At the r²SCAN+U level, orthorhombic Ba2FeInO5 (space group Cmc2_1) shows a ΔE to next VB (same spin) of 0.00 eV. At the r2SCAN level, hexagonal Sr2Au3In6 (space group P-62m) shows a 450 nm reflectance of 58 %, a 550 nm reflectance of 59 %, a 633 nm reflectance of 61 % and a 650 nm reflectance of 62 %.